Calculated properties

| formula | symmetry | theory | ΔE(VB1–VB2) [eV] |
|---|---|---|---|
| Ca₃Na₂O₆Pb | C2/m, #12 | r2SCAN | 0.00 |
| C₁₃H₁₂AgN₃O₃ | P1̄, #2 | r²SCAN+rVV10 | 0.08 |
| C₁₉H₂₄N₄O₂ | P1, #1 | r²SCAN+rVV10 | 0.21 |
| SSc₂Se₂ | Immm, #71 | r2SCAN | 0.21 |